First-principles data

Q: What does rev-vdW-DF2 give for interstitial F in the subsurface of Al/Ni-terminated NiAl(110) (least tightly bound of 4 adsorbed F per cell (5.7 per nm²), incorporated at its most favorable site 2.15 to 4.3 Å into the slab, with the others kept on the surface) (remark: metastable, as a structure with a displaced host atom lies over 1 eV lower)?
A: The F height above the topmost atoms of the clean surface is -3.24 Å, the closest fluorine–aluminum contact distance is 1.86 Å, the closest fluorine–nickel contact distance is 2.03 Å, the nearest-neighbor F–F distance between this atom and the rest of the layer is 5.18 Å and the Bader effective charge of F is -1.01 e.

Task: estimate the rev-vdW-DF2 result for interstitial F in the subsurface of Al/Ir-terminated IrAl(110) (least tightly bound of 3 adsorbed F per cell (5.9 per nm²), incorporated at its most favorable site up to 2.15 Å into the slab, with the others kept on the surface) (remark: a whole plane shifted sideways, so it may depend on the slab's size).
Answer: F height above the topmost atoms of the clean surface -1.33 Å, closest fluorine–aluminum contact distance 1.85 Å, closest fluorine–iridium contact distance 2.19 Å, nearest-neighbor F–F distance between this atom and the rest of the layer 5.14 Å and Bader effective charge of F -0.91 e

Q: What does rev-vdW-DF2 give for subsurface interstitial F under the Cu(100) surface (1.7 F atoms/nm², most stable site 2.15 to 4.3 Å deep)?
A: The F height above the topmost atoms of the clean surface is -3.00 Å, the closest fluorine–copper contact distance is 1.99 Å and the Bader effective charge of F is -0.76 e.

Task: estimate the rev-vdW-DF2 result for the TS for F penetration into the Si/Ti-terminated Ti5Si3(0001) surface (F overlayer of 10.4 nm⁻² (5/cell), least-bound adatom between its lowest-energy sites at depth ≤ 2.15 Å and at 2.15–4.3 Å, the rest remaining on the surface).
Answer: F height above the topmost atoms of the clean surface -2.79 Å, closest fluorine–titanium contact distance 2.00 Å, nearest-neighbor F–F distance between this atom and the rest of the layer 2.60 Å and Bader effective charge of F -0.82 e